Simulation summary

According to r2SCAN, Ge at the coincidence interface of Ru(0001) with Ta-terminated WC-type TaN(0001) (most stable site, one solute atom per 1.01 nm², matched at 16:13 surface cells, rotated by 13.9°, TaN strained by 2.2% and 2.2%) (remark: an idealized interface, with no sites tried inside the TaN) has a shortest Ge-Ru distance from the solute of 2.45 angstrom, a shortest Ge-Ta distance from the solute of 2.58 angstrom, a net Bader charge of the Ge solute of -0.04 e and a Voronoi volume V_V of solute Ge of 14.0 Å^3.
At the r2SCAN level, hcp Ru (112̄3)[11̄00] symmetric tilt grain boundary containing Ge (most stable site, solute coverage of 1 atom per 0.83 nm²) shows a shortest Ge-Ru distance from the solute of 2.50 angstrom, a net Bader charge of the Ge solute of 0.22 e and a Voronoi volume V_V of solute Ge of 14.7 Å^3.